First-principles data

Compound  System  Theory  Result
gas-phase protolysis SiH(CH3)3 + CH3C(O)OH → SiH(CH3)2(OC(CH3)(O)) + CH4  -  ωB97X-D3(BJ)  r(Si–C) of the reacting bond in the first reactant 1.87 angstrom; Mayer bond order of the first reactant's reacting silicon–carbon bond 1.11; Hirshfeld partial charge on the Si atom of the first reactant 0.36 e; second reactant's reacting H–O bond length 0.97 angstrom; MBO(H–O) for the reacting bond in the second reactant 0.95
first transition state in the aqueous oxidation of the Si-C bond of Si(OH)F2-CH2SiH3 (a cluster model of SiC or SiCO) by H2SO5  3 further explicit waters, etchant at 1 mol/L, its parts already together, multistep oxidation; at this point: Si-O forms and H transfer  B3LYP-D4/C-PCM  Si-C bond distance (bond to the leaving group) 1.853 angstrom; magnitude of the imaginary frequency ν‡ 232 cm^-1; forming Si–O bond distance 1.955 angstrom; forming bond–leaving group bond angle 92 deg
second transition state in the aqueous cleavage of the Si-C bond of Si(OH)2-CH2 in the ring Si(OH)2CH2(SiH2CH2) (a cluster model of SiC or SiCO) by F⁻  3 further explicit waters, etchant at 1 mol/L, associative path; at this point: Si-C breaks and H transfer  B3LYP-D4/C-PCM  Si-C bond distance (bond to the leaving group) 2.669 angstrom; magnitude of the imaginary frequency ν‡ 195 cm^-1